First-principles data

- Sr2AuGa2 (No. 12): r2SCAN Drude plasma frequency 2.87 eV, Fermi velocity vF (rms) 4.02 ×10⁵ m/s, product of electrical resistivity ρ and carrier mean free path λ 26.8 ×10⁻¹⁶ Ω m², minimum unscreened plasma frequency 1.69 eV, Drude plasma energy (maximum over directions) 3.85 eV, resistivity × MFP along the best axis 16.0 ×10⁻¹⁶ Ω m²
- Ba6PtAu2O (No. 14): r2SCAN Drude plasma frequency 1.75 eV, Fermi velocity vF (rms) 2.69 ×10⁵ m/s, product of electrical resistivity ρ and carrier mean free path λ 46.3 ×10⁻¹⁶ Ω m², minimum unscreened plasma frequency 1.53 eV, Drude plasma energy (maximum over directions) 2.02 eV, resistivity × MFP along the best axis 36.2 ×10⁻¹⁶ Ω m²
- Nb4VB6 (No. 65): r2SCAN Drude plasma frequency 4.46 eV, Fermi velocity vF (rms) 5.02 ×10⁵ m/s, product of electrical resistivity ρ and carrier mean free path λ 13.2 ×10⁻¹⁶ Ω m², minimum unscreened plasma frequency 4.04 eV, Drude plasma energy (maximum over directions) 4.83 eV, resistivity × MFP along the best axis 10.9 ×10⁻¹⁶ Ω m²
- Y12Ni5Ga (No. 71): r2SCAN Drude plasma frequency 1.73 eV, Fermi velocity vF (rms) 1.75 ×10⁵ m/s, product of electrical resistivity ρ and carrier mean free path λ 31.3 ×10⁻¹⁶ Ω m², minimum unscreened plasma frequency 1.67 eV, Drude plasma energy (maximum over directions) 1.81 eV, resistivity × MFP along the best axis 28.7 ×10⁻¹⁶ Ω m²
- Zr3Ir2Cu (Cmmm): r2SCAN Drude plasma frequency 4.41 eV, Fermi velocity vF (rms) 4.53 ×10⁵ m/s, product of electrical resistivity ρ and carrier mean free path λ 12.1 ×10⁻¹⁶ Ω m², minimum unscreened plasma frequency 4.20 eV, Drude plasma energy (maximum over directions) 4.54 eV, resistivity × MFP along the best axis 12.0 ×10⁻¹⁶ Ω m²
- Ba2LaAg3O6 (No. 123): r2SCAN Drude plasma frequency 3.13 eV, Fermi velocity vF (rms) 7.59 ×10⁵ m/s, product of electrical resistivity ρ and carrier mean free path λ 39.4 ×10⁻¹⁶ Ω m², minimum unscreened plasma frequency 0.31 eV, Drude plasma energy (maximum over directions) 3.83 eV, resistivity × MFP along the best axis 26.4 ×10⁻¹⁶ Ω m²
- CaPd3Ge (No. 99): r2SCAN Drude plasma frequency 4.42 eV, Fermi velocity vF (rms) 7.82 ×10⁵ m/s, product of electrical resistivity ρ and carrier mean free path λ 20.8 ×10⁻¹⁶ Ω m², minimum unscreened plasma frequency 4.14 eV, Drude plasma energy (maximum over directions) 4.93 eV, resistivity × MFP along the best axis 17.1 ×10⁻¹⁶ Ω m²
- V6AlP (No. 200): r2SCAN Drude plasma frequency 3.37 eV, Fermi velocity vF (rms) 2.25 ×10⁵ m/s, product of electrical resistivity ρ and carrier mean free path λ 10.6 ×10⁻¹⁶ Ω m², charge-current spin polarization Pj -18 %
- VCrNiPt (No. 47): r2SCAN Drude plasma frequency 4.47 eV, Fermi velocity vF (rms) 3.70 ×10⁵ m/s, product of electrical resistivity ρ and carrier mean free path λ 9.92 ×10⁻¹⁶ Ω m², minimum unscreened plasma frequency 3.91 eV, Drude plasma energy (maximum over directions) 5.31 eV, resistivity × MFP along the best axis 7.10 ×10⁻¹⁶ Ω m²
- Ti6MoCo (I4/mmm): r2SCAN Drude plasma frequency 2.99 eV, Fermi velocity vF (rms) 2.32 ×10⁵ m/s, product of electrical resistivity ρ and carrier mean free path λ 14.0 ×10⁻¹⁶ Ω m², minimum unscreened plasma frequency 2.19 eV, Drude plasma energy (maximum over directions) 3.32 eV, resistivity × MFP along the best axis 11.5 ×10⁻¹⁶ Ω m²
- Ag2Zn5Ga (I4mm): r2SCAN Drude plasma frequency 7.39 eV, Fermi velocity vF (rms) 12.2 ×10⁵ m/s, product of electrical resistivity ρ and carrier mean free path λ 11.8 ×10⁻¹⁶ Ω m², minimum unscreened plasma frequency 6.13 eV, Drude plasma energy (maximum over directions) 7.94 eV, resistivity × MFP along the best axis 10.3 ×10⁻¹⁶ Ω m²
- YRh2Al (No. 225): r2SCAN Drude plasma frequency 2.66 eV, Fermi velocity vF (rms) 5.13 ×10⁵ m/s, product of electrical resistivity ρ and carrier mean free path λ 38.8 ×10⁻¹⁶ Ω m²
- Ag6Al5 (No. 1): r2SCAN Drude plasma frequency 5.62 eV, Fermi velocity vF (rms) 8.06 ×10⁵ m/s, product of electrical resistivity ρ and carrier mean free path λ 13.5 ×10⁻¹⁶ Ω m², minimum unscreened plasma frequency 5.00 eV, Drude plasma energy (maximum over directions) 6.34 eV, resistivity × MFP along the best axis 11.0 ×10⁻¹⁶ Ω m²
- BaNiPu2N4 (No. 63): r2SCAN Drude plasma frequency 1.08 eV, Fermi velocity vF (rms) 1.41 ×10⁵ m/s, product of electrical resistivity ρ and carrier mean free path λ 65.7 ×10⁻¹⁶ Ω m², minimum unscreened plasma frequency 0.44 eV, Drude plasma energy (maximum over directions) 1.58 eV, resistivity × MFP along the best axis 32.9 ×10⁻¹⁶ Ω m²
- VFeAl (No. 107): r2SCAN Drude plasma frequency 4.13 eV, Fermi velocity vF (rms) 3.41 ×10⁵ m/s, product of electrical resistivity ρ and carrier mean free path λ 10.6 ×10⁻¹⁶ Ω m², minimum unscreened plasma frequency 3.96 eV, Drude plasma energy (maximum over directions) 4.22 eV, resistivity × MFP along the best axis 9.85 ×10⁻¹⁶ Ω m²
- Ti2Cr4C3As3 (No. 15): r2SCAN Drude plasma frequency 1.72 eV, Fermi velocity vF (rms) 2.11 ×10⁵ m/s, product of electrical resistivity ρ and carrier mean free path λ 37.5 ×10⁻¹⁶ Ω m², minimum unscreened plasma frequency 1.29 eV, Drude plasma energy (maximum over directions) 2.35 eV, resistivity × MFP along the best axis 21.7 ×10⁻¹⁶ Ω m²
- Cs2CoBr4Cl2 (No. 71): r2SCAN+U+rVV10 Drude plasma frequency 1.67 eV, Fermi velocity vF (rms) 3.30 ×10⁵ m/s, product of electrical resistivity ρ and carrier mean free path λ 63.8 ×10⁻¹⁶ Ω m², minimum unscreened plasma frequency 0.44 eV, Drude plasma energy (maximum over directions) 2.05 eV, resistivity × MFP along the best axis 43.0 ×10⁻¹⁶ Ω m²
- La3CO2 (No. 70): r2SCAN Drude plasma frequency 3.85 eV, Fermi velocity vF (rms) 6.51 ×10⁵ m/s, product of electrical resistivity ρ and carrier mean free path λ 22.1 ×10⁻¹⁶ Ω m², minimum unscreened plasma frequency 3.59 eV, Drude plasma energy (maximum over directions) 4.02 eV, resistivity × MFP along the best axis 20.1 ×10⁻¹⁶ Ω m²
- La2Rh4ZnAs3 (No. 115): r2SCAN Drude plasma frequency 3.05 eV, Fermi velocity vF (rms) 3.60 ×10⁵ m/s, product of electrical resistivity ρ and carrier mean free path λ 21.1 ×10⁻¹⁶ Ω m², minimum unscreened plasma frequency 1.77 eV, Drude plasma energy (maximum over directions) 3.52 eV, resistivity × MFP along the best axis 16.1 ×10⁻¹⁶ Ω m²
- TiPdZnIn (No. 216): r2SCAN Drude plasma frequency 4.18 eV, Fermi velocity vF (rms) 4.81 ×10⁵ m/s, product of electrical resistivity ρ and carrier mean free path λ 13.8 ×10⁻¹⁶ Ω m²
- NpCu4Al8 (No. 139): r2SCAN Drude plasma frequency 3.17 eV, Fermi velocity vF (rms) 5.05 ×10⁵ m/s, product of electrical resistivity ρ and carrier mean free path λ 26.5 ×10⁻¹⁶ Ω m², minimum unscreened plasma frequency 3.12 eV, Drude plasma energy (maximum over directions) 3.19 eV, resistivity × MFP along the best axis 26.1 ×10⁻¹⁶ Ω m²
- Mg2Co12P7 (No. 174): r2SCAN Drude plasma frequency 1.49 eV, Fermi velocity vF (rms) 1.52 ×10⁵ m/s, product of electrical resistivity ρ and carrier mean free path λ 36.8 ×10⁻¹⁶ Ω m², minimum unscreened plasma frequency 1.28 eV, Drude plasma energy (maximum over directions) 1.83 eV, resistivity × MFP along the best axis 22.5 ×10⁻¹⁶ Ω m²
- Sr6Ni2RuO12 (C2/m): r2SCAN+U Drude plasma frequency 1.00 eV, Fermi velocity vF (rms) 1.37 ×10⁵ m/s, product of electrical resistivity ρ and carrier mean free path λ 93.1 ×10⁻¹⁶ Ω m², minimum unscreened plasma frequency 0.36 eV, Drude plasma energy (maximum over directions) 1.48 eV, resistivity × MFP along the best axis 49.5 ×10⁻¹⁶ Ω m²
- Y2Au8Ga (No. 71): r2SCAN Drude plasma frequency 4.90 eV, Fermi velocity vF (rms) 7.24 ×10⁵ m/s, product of electrical resistivity ρ and carrier mean free path λ 16.0 ×10⁻¹⁶ Ω m², minimum unscreened plasma frequency 4.15 eV, Drude plasma energy (maximum over directions) 5.38 eV, resistivity × MFP along the best axis 13.6 ×10⁻¹⁶ Ω m²
- YNiGa3Ge (No. 107): r2SCAN Drude plasma frequency 4.46 eV, Fermi velocity vF (rms) 6.15 ×10⁵ m/s, product of electrical resistivity ρ and carrier mean free path λ 16.2 ×10⁻¹⁶ Ω m², minimum unscreened plasma frequency 2.87 eV, Drude plasma energy (maximum over directions) 5.07 eV, resistivity × MFP along the best axis 12.8 ×10⁻¹⁶ Ω m²
- SrAuAl6 (No. 123): r2SCAN Drude plasma frequency 4.35 eV, Fermi velocity vF (rms) 8.14 ×10⁵ m/s, product of electrical resistivity ρ and carrier mean free path λ 22.8 ×10⁻¹⁶ Ω m², minimum unscreened plasma frequency 3.87 eV, Drude plasma energy (maximum over directions) 4.57 eV, resistivity × MFP along the best axis 21.5 ×10⁻¹⁶ Ω m²
- NbW2MoB4 (Amm2): r2SCAN Drude plasma frequency 5.33 eV, Fermi velocity vF (rms) 5.88 ×10⁵ m/s, product of electrical resistivity ρ and carrier mean free path λ 11.0 ×10⁻¹⁶ Ω m², minimum unscreened plasma frequency 5.28 eV, Drude plasma energy (maximum over directions) 5.41 eV, resistivity × MFP along the best axis 10.7 ×10⁻¹⁶ Ω m²
- CaZn8 (I4/mmm): r2SCAN Drude plasma frequency 6.53 eV, Fermi velocity vF (rms) 9.98 ×10⁵ m/s, product of electrical resistivity ρ and carrier mean free path λ 12.2 ×10⁻¹⁶ Ω m², minimum unscreened plasma frequency 5.96 eV, Drude plasma energy (maximum over directions) 7.54 eV, resistivity × MFP along the best axis 9.89 ×10⁻¹⁶ Ω m²
- Ni12ZnGe3 (No. 123): r2SCAN Drude plasma frequency 2.30 eV, Fermi velocity vF (rms) 1.97 ×10⁵ m/s, product of electrical resistivity ρ and carrier mean free path λ 22.1 ×10⁻¹⁶ Ω m², minimum unscreened plasma frequency 1.86 eV, Drude plasma energy (maximum over directions) 2.49 eV, resistivity × MFP along the best axis 19.2 ×10⁻¹⁶ Ω m²
- Ru2ZrGa (No. 123): r2SCAN Drude plasma frequency 5.02 eV, Fermi velocity vF (rms) 5.31 ×10⁵ m/s, product of electrical resistivity ρ and carrier mean free path λ 11.1 ×10⁻¹⁶ Ω m², minimum unscreened plasma frequency 4.51 eV, Drude plasma energy (maximum over directions) 5.92 eV, resistivity × MFP along the best axis 8.55 ×10⁻¹⁶ Ω m²
- Ca2RhZn3Ge4 (P-4m2): r2SCAN Drude plasma frequency 5.08 eV, Fermi velocity vF (rms) 7.28 ×10⁵ m/s, product of electrical resistivity ρ and carrier mean free path λ 15.0 ×10⁻¹⁶ Ω m², minimum unscreened plasma frequency 3.74 eV, Drude plasma energy (maximum over directions) 5.63 eV, resistivity × MFP along the best axis 12.7 ×10⁻¹⁶ Ω m²
- YPd2ZnGa2 (P-3m1): r2SCAN Drude plasma frequency 5.45 eV, Fermi velocity vF (rms) 7.27 ×10⁵ m/s, product of electrical resistivity ρ and carrier mean free path λ 12.6 ×10⁻¹⁶ Ω m², minimum unscreened plasma frequency 4.27 eV, Drude plasma energy (maximum over directions) 5.96 eV, resistivity × MFP along the best axis 10.9 ×10⁻¹⁶ Ω m²